| crystal | system | functional | remark | result |
|---|---|---|---|---|
| atomic H on O-precovered Ru(10-15) (11.8 O/nm²) | surface cell area 1.35 nm² | optB88-vdW//rev-vdW-DF2 | the same calculation in rev-vdW-DF2 missed its lab check on clean surfaces; the search may have missed a lower arrangement of the layer | formation energy (against H2(g)) -0.02 eV; change in adsorption energy from the clean surface (positive if weaker) 0.59 eV |
| adsorbed SiH2N(CH3)2 on Mo(110) | - | RPBE//rev-vdW-DF2 | the same calculation in rev-vdW-DF2 missed its lab check | formation energy (against CH4(g), NH3(g), SiH4(g) and H2(g)) 0.67 eV |